Simulation summary

clean a-InGaZnO4 slab, surface In atom (bonded to 3 O, and to F of the adsorbate; 0.7 Å below the adsorbate-free surface's top heavy atom) beside reacted NF3 (split into NO (with O from the slab, on O), F (on In and Zn) and 2 × F (on Ga)), surface coverage 0.86 nm⁻²
functional: r2SCAN+rVV10
remark: one small patch, and a learned potential made the glass; other products may be lower
shortest bond length In-O: 1.95 Å
longest bond length In-O: 2.15 Å
bond length In-F (to the adsorbate): 2.07 Å

OH-terminated bixbyite In2O3(111) with a bridging OH density of 3.4 nm⁻², surface In atom (bonded to 6 O; 1.2 Å below the surface's top heavy atom; one of 10 alike)
functional: r2SCAN+rVV10
shortest bond length In-O: 2.09 Å
longest bond length In-O: 2.31 Å